Simulation summary

Zn$_4$S$_3$Se [No. 8], (010) surface, 9.8 Å film by DFT-PBE -> nearest-neighbor distance averaged over all atoms 2.327 angstrom, slab thickness d between the centres of the outermost atoms 8.359 angstrom, minimum nearest-neighbour distance 2.270 angstrom
GaAlP$_2$ [No. 156], (11$\bar{2}$0) surface, 3.8 Å film by DFT-r2SCAN -> ionization potential 6.1 eV
NiAl7 [I4/mmm], Ga substituting for Al (next to 12 Al), 7.14% Ga by DFT-PBEsol -> mean density of states in a window of roughly ±0.4 eV centred on E$_F$ 0.381 states/eV per atom
ZrTiS$_3$Se [No. 156], antimony atom occupying a sulfur lattice site (SbS) (site 3 of 3), 1 in 12 by PBE+D3(BJ) -> calculated HOMO-LUMO gap 0.000 eV